1. HfZrO4 [Pc], Ge on Hf's site, net spin 1 μB at charge -1 and 0 μB at charge -2: HISS (remark: one charge is never the lowest (negative U); such values missed their lab check) Eem for electron capture at q = -1 (vertical, if radiative) 0.83 eV, vertical optical ionization energy, electron to the conduction band, initial charge state -2 3.63 eV
2. 4H-SiC, Ru interstitial, net spin 1 μB at charge -1 and 0 μB at charge -2: HISS (remark: such values missed their lab check) Eem for electron capture at q = -1 (vertical, if radiative) 0.17 eV, vertical optical ionization energy, electron to the conduction band, initial charge state -2 1.36 eV, Eem^vert (h⁺ capture, initial q = -2) 2.32 eV, vertical photoionization energy for hole emission from charge state -1 3.51 eV